Calculations on Y3GeTaCl5 (space group #119) with r2SCAN+rVV10 (remark: the magnetic order is undecided) yield a net spin moment of 0.00 μ_B/atom.